* Ca10Bi4O3 in I4/mmm: Eliashberg theory (on r2SCAN's linear response, with PBEsol's spin-orbit correction) Sommerfeld coefficient γ (r2SCAN, SOC-corrected where applicable) 22.31 mJ/(mol K²), superconducting transition temperature from anisotropic Eliashberg theory in r2SCAN, including any correction for spin-orbit coupling 0.1 K, EPC constant λ (r2SCAN, SOC-corrected where applicable) 0.30, r2SCAN-based isotropic Migdal–Eliashberg critical temperature corrected for spin-orbit interaction where applicable 0.0 K, λ⟨ω²⟩ 114 meV², logarithmic moment ω_log of the Eliashberg spectral function at the r2SCAN level, after any spin-orbit correction 13.9 meV
* alpha-quartz BeF2 in P3121, (01-12) surface: r²SCAN surface energy per unit area 0.84 J/m2
* AuIrSe4 in P2/m: r²SCAN ΔEf -0.30 eV/atom
* TiNb2C2 in C2/c: r²SCAN spread of the SC gap Δ(k) over the FS (r2SCAN, incl. any SOC correction) 51 %, London magnetic penetration depth of the defect-free crystal (r2SCAN plus any SOC correction) 70 nm, clean-limit coherence length (r2SCAN, with any SOC correction) 46 nm, r2SCAN λ⟨ω²⟩ with spin-orbit correction where applied 788 meV², logarithmic moment ω_log of the Eliashberg spectral function at the r2SCAN level, after any spin-orbit correction 19.6 meV
* kesterite copper zinc germanium selenide: r²SCAN ΔEf -0.44 eV/atom
* LaBi3Te6 in P2_1/m: HSE theoretical bandgap energy 1.12 eV
* Ca3Bi2O in Cmcm: r²SCAN magnetic moment 0.00 μB per atom
* TaNbO4 in C2/m: HSE theoretical bandgap energy 0.83 eV
* Ba2OTe in P4/nmm: HSE theoretical Eg (direct) 1.61 eV; vs experiment: optical gap 3.0 eV (approximate value)
* Sm5Ir2Bi in I4/mcm, (0 0 1) facet: r²SCAN WF 3.64 eV
* PbSb2Te4 in R-3m, temperature: 900, doping: 20: r2SCAN with spin-orbit coupling conductivity effective mass at an electron concentration of 10²⁰ cm⁻³ and 900 K 0.28 m_e, maximum n-type power factor at 900 K (τ = 10 fs) 114.6 μW/(cm K²), n-type PF_max (best axis, 900 K, τ = 10 fs) 134.8 μW/(cm K²), inertial (conductivity) effective mass at 900 K with 10²⁰ holes/cm³ 0.28 m_e, (S²σ)_max for hole doping (CRTA, τ = 10 fs, T = 900 K) 76.4 μW/(cm K²), doping-optimized p-type power factor along the most favorable axis at 900 K for a 10 fs scattering time 108.5 μW/(cm K²)
* 6H-SiC in P63mc: optB86b-vdW magnetic moment 0.00 μB per atom
* Li3Cr2VO6 in C2/m: r2SCAN+U (remark: the magnetic order is undecided) maximum local magnetic moment 2.42 Bohr magnetons, Js 0.44 T
* HoPtGa in Pnma: r²SCAN Drude plasma frequency calculated with r2SCAN 4.29 eV, r2SCAN resistivity of a square wire of width 8 nm at room temperature 36.2 μΩ cm, r2SCAN electron-phonon resistivity at 77 K in the Ziman approximation 6.82 μΩ cm, Drude relaxation time at room temperature (r2SCAN) 8.0 fs, temperature coefficient of the phonon-limited resistivity at room temperature 0.345 % per K, maximum-to-minimum directional resistivity ratio from the r²SCAN functional 1.92
* Sr2SnBi2 in Cmc2_1, (0 2 1) facet: LDA surface energy per unit area 0.55 J/m2
* B27 titanium monosilicide: r2SCAN, at 300 K with vibrations equilibrium volume at room temperature (r2SCAN + phonons) 14.89 A^3/atom
* lead-tin yellow type I (Pb2SnO4) in P4_2/mbc: r2SCAN, of the electrons alone, at long wavelengths refractive index n 2.215, n_max − n_min 0.013; vs experiment: refractive index 2.29 (lead-tin yellow type I, at 589 nm)
* ScAlN2 in Pmc2_1: r2SCAN, of the electrons alone, at long wavelengths refractive index n 2.318, n_max − n_min 0.081
* Zr3Sn7O20 in Cmmm: r²SCAN optical dielectric constant 4.24, frequency of the lowest-lying optic mode at the zone centre 69 1/cm, highest zone-centre phonon wavenumber with the longitudinal-optical (LO) correction 764 1/cm, mean infrared-active phonon frequency 259 1/cm
* TiTeS in P21/m: r2SCAN+D4, from the optical spectrum conduction-electron plasma energy 1.72 eV
* ZnTiN2 (zinc titanium nitride) in Pna2_1, (1 1 0) facet: r²SCAN surface energy per unit area 1.67 J/m2
* Ta2V3Si in P6_3/mmc: r2SCAN with the coupling to phonons electronic heat capacity coefficient γel (r2SCAN functional) 21.92 mJ/(mol K²)
* Ti4ZnIn3 in P4/mmm: r²SCAN ρ_calc 6.87 g/cc, formation energy ΔEcp relative to the most competing phases 16 meV/atom, cohesive energy per atom 3.68 eV/atom, total density of states (TDOS) at EF 0.48 per eV per atom
* La3SbTe3 in P2_1/m: HSE06, intrinsic part, bands filled at 300 K HSE06 SHC 0 ħ/e S/cm, HSE06 spin Hall conductivity with spin polarization parallel to the spin current 0 ħ/e S/cm